Computed values

Compound & Space group & System & Theory & Remark & Result \\
\hline
aqueous conversion of [Sc(HO2)2(H2O)4]⁺ (distorted dodecahedral, singlet, ligand bound by 2 O and 2 OH, protonated at coordinated O ×2) to [Sc(HO2)2(H2O)3]⁺ (pentagonal bipyramidal, singlet, ligand bound by 2 O and 2 OH, protonated at coordinated O ×2) & - & balanced by liquid water; ligand, in any protonation state: peroxide & ωB97M-V/SMD//B3LYP-D4 with no outer waters & not checked against measurements & standard Gibbs free energy change at 25 °C 6.6 kJ/mol \\
a-SiO$_{2}$ (F coverage: 4.1 nm⁻²) & - & reaction BuSH → SBu* + H* (by S-H scission, opening one of the surface's Si-O bonds; BuSH = butanethiol), 1.45 nm² cell & rev-vdW-DF2//r2SCAN+rVV10 & r2SCAN+rVV10 missed its lab check on barriers; an unconfirmed saddle; one patch of a glass that a learned potential made; the slab has a lower form & transition-state energy relative to the adsorbed state 1.56 eV; saddle-point energy relative to the isolated reactants 1.00 eV \\
anatase (titanium dioxide) & - & titanium-site manganese & DD-RSH-CAM & this method missed its lab check on levels & ZPL of the conduction-band-to-defect transition (initial charge state 0) 2.65 eV; reorganization energy for electron capture by the q = 0 defect 1.29 eV; mean phonon energy ħω for electron capture at q = 0 89 meV; lower bound on the HR factor for electron capture at charge 0 14.6; classical ΔE$_{b}$ for nonradiative electron capture at charge 0 0.36 eV; emission peak energy for radiative electron capture in charge state 0 1.36 eV \\
CoTa$_{2}$ & I4/mcm & r2SCAN structure & LAK + Boltzmann transport with a constant mean free path & the same calculation in r2SCAN missed its lab check & initial slope dρ_H/dB of the ordinary Hall resistivity for B ∥ a at 295 K (negative if electron-like) 1.36 ×10⁻¹⁰ m³/C; weak-field ordinary Hall constant at 295 K for a c-axis field (positive if hole-like) -3.11 ×10⁻¹⁰ m³/C; 295 K ordinary Hall coeff. (low field, avg. over directions, − for electrons, + for holes) -0.130 ×10⁻¹⁰ m³/C \\
the reaction Mo(CH2CHCH2)(CO)* → Mo(CO)* + CH2CHCH2* on Mo(111) & - & - & optB88-vdW//rev-vdW-DF2 & the same calculation in rev-vdW-DF2 missed its lab check; the saddle has no imaginary mode on a rigid slab; DFT didn't follow the whole path & activation energy from the adsorbed reactant 0.67 eV \\
clean tungsten (110) surface & - & tetrakis(dimethylamido)zirconium adsorbed on a full inhibitor layer of (dimethylamino)trimethylsilane (bound by SiMe3(NMe2) → SiC5H14N* + ½ H2; 2.0 per nm²), 1.48 nm² cell & transition-state theory on r2SCAN+rVV10 & not checked against measurements; with estimated vibrations & lg(k$_{des}$/s⁻¹), molecular desorption, T = 150 °C 12.0 \\
bare Pt(111) & - & MoCl5 adsorbed on a full inhibitor layer of trimethoxy(propyl)silane (bound by Si(nPr)(OMe)3 → SiC6H15O3* + ½ H2; 1.8 per nm²), less one molecule per cell,, 1.67 nm² cell & transition-state theory on r2SCAN+rVV10 & not checked against measurements; with estimated vibrations & Arrhenius parameter E$_{a}$ of molecular desorption at 400 °C 3.61 eV; log10 of the prefactor of molecular desorption in s⁻¹ at 400 °C 18.2; lg(k$_{des}$/s⁻¹), molecular desorption, T = 250 °C -16.7; lg(k$_{des}$/s⁻¹), molecular desorption, T = 400 °C -8.9; lg(k$_{des}$/s⁻¹), molecular desorption, T = 550 °C -4.0 \\
180° domain wall lying on (10$\bar{1}$0) in R3c LiTaO$_{3}$ & - & the X wall & r2SCAN+rVV10 & - & Li mean bond length (domain interior) 2.144 Å; Ta mean bond length (domain interior) 1.989 Å; average length of the bonds formed by Li at the domain boundary 2.165 Å; average length of the bonds formed by Ta at the domain boundary 1.983 Å; ⟨d(Li)⟩, saddle point of wall motion 2.150 Å; ⟨d(Ta)⟩, saddle point of wall motion 1.983 Å \\
diniobium nitride (Nb$_{2}$N) & P$\bar{3}$1m & V_N–H complex, the lowest of the inequivalent N sites, H next to 6 Nb & r²SCAN & not checked against measurements & vacancy trapping energy of interstitial hydrogen neglecting zero-point energy (positive when trapping is favorable) 0.61 eV; E$_{b}$ of interstitial H to the vacancy (with ZPE, E$_{b}$ > 0 for attraction) 0.60 eV \\
OH- and H-covered (10$\bar{1}$0) face of GaN (one OH on each topmost gallium, one H on each topmost nitrogen) & - & etch step *Ga + *OH + HF(g) → *Ga-F + H2O(g) (HF turning OH into H2O), 0.99 nm² cell & transition-state theory on RPBE//r2SCAN+rVV10 & not checked against measurements; the products lie above the transition state & log base 10 of the number of barrier crossings per second per open site from the gas at 600 °C and 1 Torr 1.9; log10 of the rate constant in s⁻¹ for reaction from the adsorbed state at 25 °C 5.6; log10 of the rate constant in s⁻¹ for reaction from the adsorbed state at 250 °C 8.4; log10 of the rate constant in s⁻¹ for reaction from the adsorbed state at 600 °C 9.9 \\
reaction of HF with GeCl(OH)$_{2}$–OGeH$_{3}$ (model compound for GeO$_{2}$) that cleaves the Ge–O linkage in aqueous solution & - & 3 further explicit waters, etchant at 1 mol/L, associative path & ωB97M-V/SMD//B3LYP-D4 & this method missed its lab check; the change with temperature is unreliable & Δ‡G at 80 °C (greatest increase from the reactants or any preceding local minimum) 43.3 kJ/mol; log10 k (Eyring, per bond, k in s⁻¹, 80 °C, 1 M etchant) 6.5 \\
gaseous FeCpH(CO)⁻ & - & doublet, anion of: carbonyl(cyclopentadienyl)hydridoiron & r2SCAN-D4//ωB97X-D3(BJ) & - & electronic energy difference E(quartet) − E(doublet) 0.81 eV \\
TiN(111)/Al(111) contact (N-terminated rock-salt TiN, fcc Al) & - & listed from the bottom up, strained by up to 3%, close-packed rows parallel & RPBE & the same calculation in r2SCAN missed its lab check; an idealized interface & work of adhesion per unit area for aluminum atop TiN 3.71 J m⁻² \\
two-step (AB) thermal ALD of Rh on single-crystal Rh(111), A = RhCl3, B = (CH3)3CNH2 & - & doses: 10 Pa for 2 s then 100 Pa for 10 s, with 5 s purges & a mean-field microkinetic model on RPBE//rev-vdW-DF2 (worse than guessing on published processes) & this model missed its lab check; no growth of Rh; that may be false, as this functional puts deposition too far uphill & net growth per cycle of rhodium at a deposition temperature of 100 °C 0.0095 atoms/nm² \\
amorphous phase of In-Ga-Zn-O with 1:1:2 cation stoichiometry & - & In atom (bonded to 6 O at 2.08 to 2.27 Å), defect-free, quenched sample 1 & r2SCAN with semicore states & such values missed their lab check, which had only other elements; a learned potential made the glass & ¹¹⁵In nuclear quadrupole coupling constant (C_Q) -177 MHz \\
single Sb-for-Pd substitution in the uppermost atomic plane of Pd(111) & - & - & r2SCAN+rVV10 on rescaled rev-vdW-DF2 geometries & the same calculation in rev-vdW-DF2 missed its lab check on pure metals & substitutional impurity formation energy (μ_Sb set by gaseous SbH$_{3}$ minus 3/2 H$_{2}$, μ_Pd by bulk solid Pd) -4.16 eV; segregation energy relative to the equivalent site 4.5 Å below the surface (negative if this site is favored) -0.66 eV \\